Crystal & System & Method & Remark & Result \\
\hline
antipolar orthorhombic (Pbca) Hf0.5Zr0.5O2 with Ba on 3.12% of the cation sites and compensating vacancies on 1.56% of the O sites & clamped to the polar phase's (111) plane at -3% biaxial strain, in its own lowest orientation, one quasi-random Zr16Hf15BaO63 cell & r²SCAN+rVV10 & - & volume per cation site 32.60 Å³; mean in-plane stress (positive if tensile) -11.2 GPa \\
polar orthorhombic Hf₀.₅Zr₀.₅O₂ (space group Pca2_1) with 3.12% of the cations replaced by Y and 1.56% of the anions replaced by F & zero external stress, one special quasi-random Zr₁₆Hf₁₅YO₆₃F cell, domain-wall-free switching with interchange of the spacer and polar layers & r²SCAN+rVV10 & another path to the same state is lower & volume per cation site (at the transition state) 35.96 Å³; calculated band gap (at the transition state) 5.11 eV \\